First-principles data

formula; system; method; remark; net spin moment (charge state -1) [μB]; length of the N atom's shortest bond, to Zn (charge state -1) [Å]; intrinsic atomic orbital (IAO) charge of the N atom (charge state -1) [e]
nitrogen on the oxygen site near the interface of a-HfO2 on a-InGaZn4O7; 0.7 Å deep in the a-HfO2 layer measured from interface 2, bonded to 3 Hf; HSE; one site in one model; 0.00; 2.069; -1.07